Compound & Method & Remark & Base-10 logarithm of the per-molecule reaction rate in s⁻¹ at 200 °C and p(co-reactant) = 100 Pa & Base-10 logarithm of the per-molecule reaction rate in s⁻¹ at 300 °C and p(co-reactant) = 100 Pa & Base-10 logarithm of the per-molecule reaction rate in s⁻¹ at 400 °C and p(co-reactant) = 100 Pa \\
\hline
gas-phase reaction Si(nPr)Cl3 + NH3 → SiCl3(NH2) + C3H8 & transition-state theory on PBE0-D3(BJ) & not checked against measurements; the barrier from the reactants' complex may be much higher & -19.3 & -15.5 & -12.8 \\